Computed values

| compound | system | theory | remark | result |
|---|---|---|---|---|
| (101) surface of α-cristobalite SiO2 with 4.9 Q³ silanols/nm² | band of the skeletal bend at N bonded to two C and Hf (mixed with the Hf-N stretch of N bonded to two C and Hf; rock of CH3 bonded to N; one mode per cell) at the reacting site before the step O-Hf(C5H5)(NMe2)2* → O-HfH(C5H5)(NMe2)* + MeN=CH2 (earlier: HfCp(NMe2)3 binds at O-H and loses NMe2 as HNMe2), supercell cross-section 1.6 nm² | DFT (PBEsol) | not checked against measurements; rough, from few k-points | IR band intensity per simulation cell (sum over both field directions parallel to the surface) 13 km/mol |
| otherwise H-covered Si(001)-2×1 | band of the umbrella of SiH3 bonded to Si (one mode per cell) at the reacting site after the step Si2H6(g) → Si2H5* + H* (at the two atoms of one dimer (bare Si and bare Si)), 2.4 nm² cell | rev-vdW-DF2 | not checked against measurements; the product may have lower forms | IIR per cell (E ⊥ surface) 5.7 km/mol |
| NH2/NH-terminated β-Si3N4(0001) (6.0 NH2 nm⁻², 6.0 NH nm⁻²) | band of the umbrella of CH3 bonded to N (4 modes per cell) at the reacting site after the step N-H* + HfCp(NMe2)3 → N-Hf(C5H5)(NMe2)2* + HNMe2, supercell cross-section 1.5 nm² | r2SCAN+rVV10 | not checked against measurements; the product may have lower forms | IIR per cell (E ⊥ surface) 0.7 km/mol |